Simulation summary

At the r²SCAN+rVV10 level, AgBeP (P4/nmm) shows a density of 5.66 g/cm³, an energy above the convex hull of competing phases of 167 meV per atom, an E_coh of 3.60 eV/atom and a density of states at the Fermi level of 0.02 per eV per atom. At the DFT-r2SCAN level, MoGeSi (P4/nmm, no. 129) shows a density of 7.66 g/cm³, an energy above the convex hull of competing phases of 34 meV per atom, an E_coh of 5.00 eV/atom and a density of states at the Fermi level of 0.08 per eV per atom.